Computed values

Compound & Space group & Case & Theory & Remark & Substitution energy [eV] \\
\hline
Ni2 V1 Zn1 & P4/mmm, tetragonal & point defect Cd$_\text{Zn}$, 1 out of 8 & HSE & doubtful: it includes the strain energy of another functional's geometry & 1.1 \\
Al1 Au1 Sc1 & P$\bar{6}$2c, hexagonal & point defect Pd$_\text{Au}$ (next to 6 Al and 3 Sc), 1 out of 12 & GGA-PBEsol & - & -0.5 \\
V5As3 & C2/c & P substituting for As (next to 2 As and 8 V), 1 in 12 & HSE & - & -1.1 \\
Ti4Co7Ge6 & Im-3m & As substituting for Ge, 1 in 12 & HSE & doubtful: it includes the strain energy of another functional's geometry & 0.0 \\